DFT results

Compound & Space group & Case & Method & Remark & Result \\
\hline
rutile SnO2 & P42/mnm & Y on Sn's site, charge 0, spin 1/2, about Cs symmetry & PBEsol on HSE06 geometries & - & net spin on all the O atoms 1.03 electrons; net spin on all the Sn atoms -0.03 electrons; net spin on all the Y atoms -0.01 electrons \\
monoclinic ZrO2 & P21/c & Sr on Zr's site next to a vacancy of O, charge -1, spin 1/2, on the O site with 3 Zr at a mean 2.09 Å, about C1 symmetry & DD-PBE0 on HSE06 geometries & - & net spin on all the O atoms 0.29 electrons; net spin on all the Sr atoms 0.15 electrons; net spin on all the Zr atoms 0.56 electrons \\
antiferrodistortive SrTiO$_{3}$ & - & Tc$_\text{Ti}$ defect, charge 0, spin 3/2, about C1 symmetry & DD-PBE0 on HSE06 geometries & some of the distortion may be the host's own & net spin on all the O atoms 0.67 electrons; net spin on all the Sr atoms 0.01 electrons; net spin on all the Tc atoms 2.15 electrons; net spin on all the Ti atoms 0.17 electrons \\